Computed values

hafnium oxide (HfO2) [Pca21, #29], Mg_Hf-Ta_Hf complex, charge -2, spin 1/2, about C1 symmetry, nucleus: Hf with 7 O at 2.04 to 2.23 Å, 3.45 Å from the atom with the most spin by hybrid DFT (HSE06) (remark: the electron may be partly the host's own) → net spin on the atom (in its Voronoi cell) 0.006 electrons, net s spin on the atom (in its PAW sphere) 0.001 electrons, net d spin on the atom (in its PAW sphere) 0.005 electrons